First-principles data

We ran DFT-PBE on hafnium mononitride (space group F-43m, cubic) and found that its density of states within about 0.2 eV of the Fermi level is 0.324 states/eV per atom and its mean Fermi velocity is 7.369 10⁵ m/s. We ran DFT-PBE on ZrCrN2 (space group P4/mmm, tetragonal) and found that its density of states within about 0.2 eV of the Fermi level is 0.373 states/eV per atom, its mean Fermi velocity is 5.471 10⁵ m/s, its spin polarisation near the Fermi level is 28.00 % and its largest spin moment on one atom is 2.855 μB.